DFT results

Calculations on Zr(NMe2)4 adsorbed on Si(111), with one H on each top Si atom (coverage 0.87 per nm², intact) with r2SCAN+rVV10 yield a shortest nonbonded H···H distance between adsorbate and surface of 2.29 Å.
Calculations on SiMe3(NHSiMe3) adsorbed on diamond(100)-(2×1), with one H on each dimer atom (coverage 0.99 × 10¹⁴ cm⁻², molecular state) with r2SCAN+rVV10 yield a shortest nonbonded H···H distance between adsorbate and surface of 2.13 Å.